According to r2SCAN, La2FeAlO6 (I4/m, no. 87) (ε_biax = +3% in the (001) plane, all other strains zero) (remark: not the ground state; without LO-TO splitting) has a highest Γ-point phonon frequency of 684 cm-1.